Simulation summary

formula; system; method; average interatomic distance in the bonds that stretch [Å]
(101) surface of α-cristobalite SiO₂ with 4.9 Q³ silanols/nm²; band of the O-H stretch of hydrogen-bonded OH bonded to Si (one mode per cell) at the reacting site before the step O-HfCl3* + H2S → O-HfCl2(SH)* + HCl (earlier: HfCl4 binds at O-H and loses Cl as HCl), 1.6 nm² surface cell; rev-vdW-DF2; 0.981